DFT results

We ran RPBE//rev-vdW-DF2 on the reaction chd* → cyclo[CH2CHCHCHCHCH]* + H* on Si-terminated Mo3Si(110) (chd: 1,3-cyclohexadiene) (remark: not checked against measurements) and found that its ΔE of reaction with adsorbates at infinite separation is 0.36 eV. We ran optB88-vdW//rev-vdW-DF2 on the elementary step Mo(NH$_{2}$)Cl$_{3}$* → Mo(HCl)(NH)Cl$_{2}$* on β-Mo$_{2}$N(001) with Mo/N termination (remark: this method puts whole depositions too far uphill) and found that its ΔE of reaction with adsorbates at infinite separation is 2.30 eV. When the dissociation of adsorbed Al(C$_{2}$H$_{5}$)$_{2}$(CH$_{3}$) into adsorbed Al(C$_{2}$H$_{5}$)$_{2}$ and CH$_{3}$ on the Al-terminated Al$_{3}$Ti(110) surface is calculated with optB88-vdW//rev-vdW-DF2 (remark: this method puts whole depositions too far uphill), the ΔE of reaction with adsorbates at infinite separation is -0.16 eV. When C$_{2}$H$_{6}$(a) → C$_{2}$H$_{5}$(a) + H(a) on the Rh(211) facet is calculated with RPBE//rev-vdW-DF2 (remark: not checked against measurements), the ΔE of reaction with adsorbates at infinite separation is -0.07 eV. We ran r2SCAN+rVV10//rev-vdW-DF2 on the surface reaction Rh(CH$_{2}$CHCH$_{2}$)$_{3}$* → Rh(CH$_{2}$CHCH$_{2}$)$_{2}$(CH$_{2}$CCH$_{2}$)* + H* on the Si-terminated MnP-type RhSi(011) surface (axes b < a < c) (remark: this method puts whole depositions too far uphill) and found that its ΔE of reaction with adsorbates at infinite separation is -1.39 eV. When the reaction C2H5S* → C2H5* + S* at a full inhibitor layer of ethanethiol (bound by EtSH → C2H5S* + ½ H2; 6.1 per nm²) on bare (110) face of tungsten (surface cell area 1.48 nm²) is calculated with optB88-vdW//r2SCAN+rVV10 (remark: r2SCAN+rVV10 missed its lab check on layers' densities and losses; other bonds change too; the products may lie far above their lowest places), the E$_{rxn}$, adsorbed final state is -0.22 eV. We ran RPBE//rev-vdW-DF2 on the reaction MoCp2Cl2* → Mo(cyclo[CCHCHCHCH])CpCl2* + H* on Mo(110) (remark: this method puts whole depositions too far uphill) and found that its ΔE of reaction with adsorbates at infinite separation is -3.12 eV. When the reaction Mo((CH3)3CN)* → Mo* + (CH3)3CN* on Mo/Si-terminated tetragonal MoSi2(110) is calculated with RPBE//rev-vdW-DF2 (remark: this method puts whole depositions too far uphill), the ΔE of reaction with adsorbates at infinite separation is 0.03 eV. When the reaction cyclo[CCCHCHCH]* → CCHCHCHC* on Sc/Si-terminated ScSi(010) (axes c < a < b) is calculated with rev-vdW-DF2 (remark: not checked against measurements), the ΔE of reaction with adsorbates at infinite separation is 0.48 eV. When the reaction CH3CC* → CH2CC* + H* on Al-terminated θ-CuAl2(001) is calculated with r2SCAN+rVV10//rev-vdW-DF2 (remark: not checked against measurements; the surface itself rearranges), the ΔE of reaction with adsorbates at infinite separation is 0.10 eV. When CHNH$_{2}$* → NH$_{2}$* + CH* over Ni-terminated δ-Ni$_{2}$Si (100) (b < a < c) is calculated with rev-vdW-DF2 (remark: not checked against measurements), the ΔE of reaction with adsorbates at infinite separation is -0.32 eV. We ran r2SCAN+rVV10//rev-vdW-DF2 on the reaction TaI* → Ta* + I* on N-terminated ε-TaN(10-11) (remark: this method puts whole depositions too far uphill) and found that its ΔE of reaction with adsorbates at infinite separation is 0.32 eV. When the reaction Mo(CO)6 → Mo(CO)5* + CO at a full inhibitor layer of butanoic acid (bound by nPrCOOH + OH* → C4H7O2* + H2O; 4.5 per nm²), less one molecule per cell, on amorphous Al$_{2}$O$_{3}$ surface with an OH density of 7.2 nm⁻² (surface cell area 1.11 nm²) is calculated with optB88-vdW//r2SCAN+rVV10 (remark: not checked against measurements; one patch of a glass that a learned potential made; the reference layer relaxed to a lower form; the slab has a lower form), the E(adsorbed products) − E(separated reactants) is 0.76 eV and the ΔE, separated reactants → separated products is 0.85 eV. When the reaction CHC* → CH* + C* on Si-terminated ZrSi2(021) (axes c < a < b) is calculated with optB88-vdW//rev-vdW-DF2 (remark: not checked against measurements), the ΔE of reaction with adsorbates at infinite separation is -0.69 eV. We ran rev-vdW-DF2 on the elementary step CHNC* + * → CH* + CN* on Ni(111) (remark: not checked against measurements) and found that its ΔE of reaction with adsorbates at infinite separation is -0.69 eV. When the CH$_{3}$NH$_{2}$* → CH$_{3}$NH* + H* step on the Si-terminated PtSi(011) slab (axes b < a < c) is calculated with optB88-vdW//rev-vdW-DF2 (remark: not checked against measurements), the ΔE of reaction with adsorbates at infinite separation is -0.54 eV. We ran r2SCAN+rVV10//rev-vdW-DF2 on scission of SiHCH3* into SiCH3* and H* on the (011) face of IrSi terminated by Si (axes b < a < c) (remark: not checked against measurements) and found that its ΔE of reaction with adsorbates at infinite separation is -0.06 eV. When the reaction O-H* + Ru(EtCp)2 → O-Ru(EtCp)* + EtCpH (Ru(EtCp)2 = bis(ethylcyclopentadienyl)ruthenium) at a full inhibitor layer of CF3COOH (bound by CF3COOH + OH* → C2O2F3* + H2O; 3.4 per nm²) on amorphous SiO$_{2}$ surface with an OH density of 4.1 nm⁻² (surface cell area 1.45 nm²) is calculated with HSE06-D3(BJ)//r2SCAN+rVV10 (remark: not checked against measurements; one patch of a glass that a learned potential made; the slab has a lower form), the E(adsorbed products) − E(separated reactants) is 2.19 eV. When the reaction N-H* + HfCl4 → N-HfCl3* + HCl at a full inhibitor layer of 1,2-ethanedithiol (bound by ethanedithiol + NH2* → C2H5S2* + NH3; 3.4 per nm²), less one molecule per cell, on amorphous Si$_{3}$N$_{4}$ film surface with NH$_{2}$ and NH site densities of 4.3 and 4.3 nm⁻², respectively (surface cell area 1.16 nm²) is calculated with HSE06-D3(BJ)//r2SCAN+rVV10 (remark: not checked against measurements; its edge-sharing tetrahedra may be unusually reactive; one patch of a glass that a learned potential made; other bonds change too; the reference layer relaxed to a lower form; the slab has a lower form), the E(adsorbed products) − E(separated reactants) is -0.08 eV and the ΔE, separated reactants → separated products is 0.06 eV. When the reaction AlH(Me-amd)* → AlH* + Me-amd* on Al-terminated RuAl(100) (Me-amd: N,N'-dimethylacetamidinate) is calculated with RPBE//rev-vdW-DF2 (remark: this method puts whole depositions too far uphill), the ΔE of reaction with adsorbates at infinite separation is -0.37 eV. When the reaction SiH2Cl* + H* → SiH2* + HCl(g) (elimination from an adsorbed fragment; the group's Cl leaves with the other site's H, and its Si atom bonds to that site) at the two atoms of one dimer (Si-SiH2Cl and Si-H) on H-terminated Si(001)-(2×1) except at the reaction site (2.36 nm² supercell) is calculated with ωB97M-V//r2SCAN+rVV10 with a CCSD(T) cluster correction (remark: not checked against measurements), the reaction energy to the separated products is 2.24 eV, the ΔE$_{rxn}$ (adsorbed products, before desorption) is 2.02 eV and the desorption energy E$_{des}$ (gaseous product) is 0.22 eV. We ran optB88-vdW//rev-vdW-DF2 on the reaction Ru(chd)* + O* → Ru(cyclo[CH2CHCHCHCHCH])* + OH* on Ru(0001) (chd: 1,3-cyclohexadiene) (remark: this method puts whole depositions too far uphill) and found that its ΔE of reaction with adsorbates at infinite separation is 0.42 eV. We ran HSE06-D3(BJ)//r2SCAN+rVV10 on the reaction CH3* + H* → CH4(g) (recombinative desorption) at two neighbouring top atoms (Ga-CH3 and Ga-H) on H-precovered GaN(0001), reaction site excepted (H coverage of 3/4 monolayer, surface supercell of 1.05 nm²) (remark: not checked against measurements) and found that its reaction energy to the separated products is 2.28 eV, its ΔE$_{rxn}$ (adsorbed products, before desorption) is 2.08 eV and its desorption energy E$_{des}$ (gaseous product) is 0.20 eV. We ran ωB97M-V//r2SCAN+rVV10 on the reaction O-H* + O-Hf(NMe2)3* → (O)2Hf(NMe2)2* + HNMe2 (later ligand exchange; following O-H* + Hf(NMe2)4 → O-Hf(NMe2)3* + HNMe2; the grafted Hf is bonded to one O and two OH of the surface) on hydroxylated hexagonal La$_{2}$O$_{3}$(0001) surface with 10.0 OH/nm² (1.20 nm² supercell) (remark: not checked against measurements) and found that its reaction energy to the separated products is 0.33 eV, its ΔE$_{rxn}$ (adsorbed products, before desorption) is -0.46 eV and its desorption energy E$_{des}$ (gaseous product) is 0.79 eV. When the reaction PH2(tBu) → C4H10P* + H* (by P-H scission, with the H going to the surface's N or O, opening one of the surface's Si-N bonds; PH2(tBu) = (tert-butyl)phosphine) on amorphous Si$_{2}$N$_{2}$O substrate exposing 1.7 NH$_{2}$, 3.4 OH and 3.4 NH sites per square nanometer (surface cell area 1.18 nm²) is calculated with optB88-vdW//r2SCAN+rVV10 (remark: not checked against measurements; its edge-sharing tetrahedra may be unusually reactive; one patch of a glass that a learned potential made; the slab has a lower form), the energy change from isolated reactants to adsorbed products, surface annealed is -0.50 eV. We ran optB88-vdW//r2SCAN+rVV10 on the reaction O-H* + Hf(MeCp)2Me2 → O-Hf(MeCp)Me2* + MeCpH (Hf(MeCp)2Me2 = dimethylbis(methylcyclopentadienyl)hafnium) at a full inhibitor layer of acetic acid (bound by AcOH + OH* → C2H3O2* + H2O; 6.7 per nm²), less one molecule per cell, on amorphous HfO$_{2}$ surface with an OH density of 6.7 nm⁻² (surface cell area 1.19 nm²) (remark: not checked against measurements; a surface atom is drawn up, over an unknown barrier; one patch of a glass that a learned potential made) and found that its E(adsorbed products) − E(separated reactants) is -0.35 eV and its ΔE, separated reactants → separated products is -0.02 eV. When the reaction B-N + H2 → B-H + H-N of one molecule with one B-N bond in H-containing amorphous SiBCN (8 at.% H, simulated as Si$_{28}$B$_{24}$N$_{54}$C$_{8}$H$_{10}$) (for a typical B–N bond of 1.46 Å, with 2 N and 1 C neighbors on the attacked B and 2 B and 1 Si on the leaving N, whose other bonds make angles of 113° and 137° with this bond) is calculated with r2SCAN on r2SCAN+rVV10 geometries (remark: the same calculation in r2SCAN+rVV10 missed its lab check on reaction energies; the glass is a bond-switching model; this glass's gap and easiest reactions may be those of defects), the overall reaction energy from the free gas molecule and guest-free glass to the product (negative if downhill) is -0.22 eV. When the reaction SiCl2N(C(CH3)(NCH3))(CH3)* → SiClN(C(CH3)(NCH3))(CH3)* + Cl* on Si-terminated NiSi2(111) is calculated with optB88-vdW//rev-vdW-DF2 (remark: not checked against measurements), the ΔE of reaction with adsorbates at infinite separation is -0.17 eV. We ran optB88-vdW//rev-vdW-DF2 on the dissociation of adsorbed CH$_{3}$CH$_{2}$CH$_{2}$ into adsorbed CH$_{3}$CH$_{2}$CH and H on the Co/Si-terminated CoSi(100) surface (remark: not checked against measurements) and found that its ΔE of reaction with adsorbates at infinite separation is 0.46 eV. When AlHBr$_{2}$(ads) → AlBr$_{2}$(ads) + H(ads) on Al-terminated Al$_{3}$Ta(110) is calculated with r2SCAN+rVV10//rev-vdW-DF2 (remark: this method puts whole depositions too far uphill), the ΔE of reaction with adsorbates at infinite separation is 0.76 eV. We ran r2SCAN+rVV10 on the reaction MeSO3H → CH3SO2* + HO* (MeSO3H = methanesulfonic acid) on clean TiN(100) (surface cell area 1.16 nm²) (remark: not checked against measurements) and found that its E(adsorbed products) − E(separated reactants) is -4.11 eV. When the reaction cyclo[CCCHCHCHCH]* → CHCHCHCHCC* on Si-terminated tetragonal WSi2(112) is calculated with r2SCAN+rVV10//rev-vdW-DF2 (remark: not checked against measurements; the surface itself rearranges), the ΔE of reaction with adsorbates at infinite separation is 0.67 eV.